Compound & Symmetry & Case & Theory & Remark & Result \\
\hline
t-hafnia & - & C in an interstitial position & r2SCAN with HSE06 band edges & - & unpaired electrons (charge +4) 0.00; unpaired electrons (charge +2) 0.00; unpaired electrons (charge +1) 1; unpaired electrons (charge 0) 0.00 \\
InGaS3 & Cmc21 & Si on Ga's site & r2SCAN+rVV10 with HSE06 band edges & further charges may be stable & unpaired electrons (charge +1) 0.00; unpaired electrons (charge 0) 1 \\
tetragonal calcium selenogallate & I422 & Ni dopant on a Ga site & r2SCAN+rVV10 with HSE06 band edges & - & unpaired electrons (charge -1) 2; unpaired electrons (charge -2) 1 \\
In6WO12 & R-3 & F on O's site, site 18f at 0.02 0.18 0.88 & r2SCAN with HSE06 band edges & further charges may be stable & unpaired electrons (charge +1) 0.00; unpaired electrons (charge 0) 1 \\
Lu$_{3}$Ga$_{5}$O$_{12}$ garnet & - & Zr dopant on a Lu site & r2SCAN with HSE06 band edges & further charges may be stable & unpaired electrons (charge +1) 0.00; unpaired electrons (charge 0) 1 \\
tetragonal Ag$_{2}$BeSiS$_{4}$ & I$\bar{4}$, no. 82 & Li$_{Be}$ & r2SCAN with HSE06 band edges & - & unpaired electrons (charge 0) 1; unpaired electrons (charge -1) 0.00 \\
orthorhombic magnesium silicon nitride & Pna2$_{1}$ & Si-on-N antisite, site 4a at 0.11 0.16 0.42 & r2SCAN with HSE06 band edges & further charges may be stable & unpaired electrons (charge +3) 0.00; unpaired electrons (charge +2) 1; unpaired electrons (charge +1) 0.00; unpaired electrons (charge 0) 1; unpaired electrons (charge -1) 0.00 \\
RbCdCl3 & Pnma & Ag on Cd's site & r2SCAN+rVV10 with HSE06 band edges & - & unpaired electrons (charge 0) 1; unpaired electrons (charge -1) 0.00 \\
MgZnSeS & R3m & N on Se's site & r2SCAN with HSE06 band edges & further charges may be stable & unpaired electrons (charge 0) 1; unpaired electrons (charge -1) 0.00 \\
cubic ordered Mg$_{0.75}$Zn$_{0.25}$O & P$\bar{4}$3m & Co dopant on a Mg site & r2SCAN with HSE06 band edges & further charges may be stable & unpaired electrons (charge +2) 5; unpaired electrons (charge +1) 4; unpaired electrons (charge 0) 3 \\
thortveitite-type Sc2Ge2O7 & C2/m & Al on Ge's site & r2SCAN with HSE06 band edges & further charges may be stable; The perfect crystal gains by a distortion that a defect or a carrier set off in another calculation, so it is probably unstable at 0 K, and these numbers are for the undistorted form & unpaired electrons (charge +3) 0.00; unpaired electrons (charge +2) 1; unpaired electrons (charge -1) 0.00 \\
orthorhombic TaI$_{2}$Cl$_{2}$ & Immm & Ta monovacancy & r2SCAN+rVV10 with HSE06 band edges & - & unpaired electrons (charge +1) 0.00; unpaired electrons (charge 0) 1; unpaired electrons (charge -1) 0.00; unpaired electrons (charge -2) 1 \\